Calculated properties

We ran PBE on the (11-20) surface of CuPt-ordered InGaAs2 (R3m) (4.2 Å film) and found that its electron affinity is 3.54 eV.